Compound	System	Method	Remark	Absolute IR intensity A per cell (E-field perpendicular to the surface) [km/mol]
(101)-oriented alpha-cristobalite SiO$_{2}$ with 4.9 Q3 Si-OH surface sites per nm²	band of the bend of OH bonded to Si (mixed with the Si-O stretch of OH bonded to Si; the higher in wavenumber of 2 such; one mode per cell) at the reacting site before the step O-SiH2I* + H2O → O-SiH2(OH)* + HI (earlier: SiH2I2 binds at O-H and loses I as HI), 1.6 nm² cell	rev-vdW-DF2	not checked against measurements	130